[PBE+SOC] titanium tin molybdenum sulfide Ti2SnMoS8 in C2/m, shear strain of +5.4% between the [010] and [100] directions: average DOS within approximately ±0.4 eV of the Fermi level = 0.406 states/eV per atom
[rSCAN] tin silicide Sn2Si5 in Imma: average DOS within approximately ±0.4 eV of the Fermi level = 0.171 states/eV per atom
[DFT (PBEsol)] hafnium zirconium selenide HfZr3Se8 in Cmmm: average DOS within approximately ±0.4 eV of the Fermi level = 0.590 states/eV per atom
[DFT (PBEsol)] intermetallic RhCo in P4/mmm: average DOS within approximately ±0.4 eV of the Fermi level = 1.589 states/eV per atom, spin polarization near the Fermi level = -13.73 %, maximum local spin moment = 1.715 Bohr magnetons